Computed values

We ran rev-vdW-DF2 on IrF adsorbed on the Ir(111) surface precovered with 3.9 × 10^14 C atoms/cm² (1.03 nm² cell) (remark: the search may have missed a lower arrangement of the layer) and found that its shortest Ir-Ir bond length at the adsorbate/surface interface is 2.60 Å and its d(Ir–F) in the adsorbate is 1.88 Å.